First-principles data

formula	space group	system	functional	result
rhombohedral Eu$_{2}$BN$_{2}$Br	R$\bar{3}$m	at 300 K	r²SCAN	lattice thermal conductivity 4.7 W/mK; monoisotopic lattice thermal conductivity 4.8 W/mK; κ$_{L}$ at 100 nm grain size 3.6 W/mK; phononic thermal diffusivity 2.9 mm²/s; constant-volume heat capacity 1.61 MJ/(m³ K); anharmonic phonon linewidth as a percentage of phonon frequency (weighted by heat capacity) 1.8
monoclinic manganese dihydrogen diphosphate	C2/c	at 600 K	r2SCAN+U	lattice contribution to the thermal conductivity parallel to a 1.8 W/mK; κ$_{lat}$ (b axis) 1.9 W/mK; phonon thermal conductivity parallel to c 1.5 W/mK